Germanium on the magnesium site (GeMg) in orthoenstatite-type magnesium metagermanate (Wyckoff 8c, x = 0.15, y = 0.12, z = 0.16) was studied in HSE06 hybrid DFT (remark: further charges may be stable), where its transition level above valence band (+2/0) equals 3.57 eV and its transition level below conduction band (+2/0) equals 1.42 eV.
Within HSE06 hybrid DFT, fluorine at the sulfur position (FS) in Bi4Se3S3 in Pmc2_1 (at (0.5, 0.45, 0.27) on the 2b Wyckoff position) (remark: further charges may be stable) is found to have a transition level above valence band (+1/-1) of 1.59 eV and a transition level below conduction band (+1/-1) of 0.09 eV.
Nitrogen at the oxygen position (NO) in magnesium diselenite in Pbcn (Wyckoff 4c, x = 0, y = 0.43, z = 0.25) was studied in HSE06 hybrid DFT, where its transition level above valence band (0/-1) equals 1.40 eV and its transition level below conduction band (0/-1) equals 3.00 eV.
Lutetium at the hafnium position (LuHf) in hafnium dioxide in Pca2_1 was studied in r2SCAN meta-GGA (remark: the host may rearrange around Lu_Hf(+1)), where its transition level above valence band (+1/0) equals -0.11 eV.